DFT results

formula & case & theory & remark & result \\
\hline
pristine W(110) & H2O adsorbed on a full inhibitor layer of trimethoxy(phenyl)silane (bound by SiPh(OMe)3 → SiC9H13O3* + ½ H2; 1.3 per nm²), surface cell area 1.48 nm², p = 10 Pa & transition-state theory on rev-vdW-DF2//r2SCAN+rVV10 & r2SCAN+rVV10 missed its lab check on layers' densities and losses; includes a rearrangement of the surface; some of the layer's molecules broke further as it was packed & lg θeq for molecular adsorption at 250 °C, with no reactions considered -5.0 \\
model native oxide of W: a-WO3, 4.1 OH nm⁻² & H2 adsorbed on a full inhibitor layer of ethanol (bound by EtOH + OH* → C2H5O* + H2O; 3.4 per nm²), surface cell area 1.46 nm², p = 10 Pa & transition-state theory on optB88-vdW//r2SCAN+rVV10 & r2SCAN+rVV10 missed its lab check on layers' densities and losses; one patch of a glass that a learned potential made & lg θeq for molecular adsorption at 250 °C, with no reactions considered -7.0 \\
pristine Ru(0001) & tricarbonyl(trimethylenemethane)ruthenium adsorbed on a full inhibitor layer of butyl(dimethylamino)dimethylsilane (bound by SiMe2(nBu)(NMe2) → SiC8H20N* + ½ H2; 1.9 per nm²), less one molecule per cell,, surface cell area 1.57 nm², p = 10 Pa & transition-state theory on optB88-vdW//r2SCAN+rVV10 & not checked against measurements; with estimated vibrations & lg θeq for molecular adsorption at 250 °C, with no reactions considered 0.0 \\
OH-covered m-HfO2(-111) (terminal hydroxyls: 2.3 nm⁻², bridging hydroxyls: 2.3 nm⁻²) & tricarbonyl(2,3-dimethylbutadiene)ruthenium adsorbed, surface cell area 1.31 nm², p = 10 Pa & transition-state theory on optB88-vdW//r2SCAN+rVV10 & not checked against measurements & lg θeq for molecular adsorption at 250 °C, with no reactions considered -5.4 \\
Mo(110), with half a layer of O in threefold hollows (2×1) & (cyclopentadienyl)tris(dimethylamido)hafnium adsorbed, 1.12 nm² cell, gas at 10 Pa & transition-state theory on r2SCAN+rVV10 & not checked against measurements; crowded by its periodic images & lg θeq for molecular adsorption at 250 °C, with no reactions considered -1.5 \\
wurtzite CoO(0001) with 5.7 bridging OH per nm² (a model of cobalt's native oxide) & tetrakis(dimethylamido)hafnium adsorbed on a full inhibitor layer of bis(dimethylamino)dimethylsilane (bound by SiMe2(NMe2)2 + H* → SiC4H12N* + C2H7N; 2.8 per nm²), less one molecule per cell,, 1.40 nm² cell, gas at 10 Pa & transition-state theory on HSE06-D3(BJ)//r2SCAN+rVV10 & not checked against measurements; with estimated vibrations & lg θeq for molecular adsorption at 250 °C, with no reactions considered -7.9 \\
pristine Cu(111) & H2O adsorbed on a full inhibitor layer of CF3COOH (bound by CF3COOH → C2O2F3* + ½ H2; 6.1 per nm²), surface cell area 1.48 nm², p = 10 Pa & transition-state theory on r2SCAN+rVV10 & this method missed its lab check on layers' densities and losses; includes a rearrangement of the surface & lg θeq for molecular adsorption at 250 °C, with no reactions considered -3.9 \\
clean TiN(100) & MoO2Cl2 adsorbed on a full inhibitor layer of methanesulfonic acid (bound by MeSO3H → CH3SO3* + ½ H2; 5.6 per nm²), surface cell area 1.78 nm², p = 10 Pa & transition-state theory on r2SCAN+rVV10 & not checked against measurements; its electronic state is in doubt; with estimated vibrations & lg θeq for molecular adsorption at 400 °C, with no reactions considered -10.0 \\
bare Ge(100) in the p(2×2) buckled-dimer reconstruction & Si3H8 adsorbed, surface cell area 1.28 nm², p = 10 Pa & transition-state theory on r2SCAN+rVV10 & - & lg θeq for molecular adsorption at 250 °C, with no reactions considered -7.0 \\
disordered RuO2 layer on Ru(0001), with 3.8 OH per nm² (a model of ruthenium's native oxide) & tetrakis(dimethylamido)titanium adsorbed, 1.57 nm² cell, gas at 10 Pa & transition-state theory on rev-vdW-DF2//r2SCAN+rVV10 & not checked against measurements; includes a change of the surface's moments; includes a rearrangement of the surface; its electronic state is in doubt; one patch of a glass that a learned potential made & lg θeq for molecular adsorption at 250 °C, with no reactions considered 0.0 \\
a-SiO2 slab with 4.1 surface OH per nm² & bis(ethylcyclopentadienyl)ruthenium adsorbed on a full inhibitor layer of (dimethylamino)dimethyl(3,3,3-trifluoropropyl)silane (bound by SiMe2(C2H4CF3)(NMe2) + H* → SiC5H10F3* + C2H7N; 2.1 per nm²), less one molecule per cell,, surface cell area 1.45 nm², p = 10 Pa & transition-state theory on rev-vdW-DF2//r2SCAN+rVV10 & not checked against measurements; one patch of a glass that a learned potential made; the slab has a lower form; with estimated vibrations & lg θeq for molecular adsorption at 250 °C, with no reactions considered -5.2 \\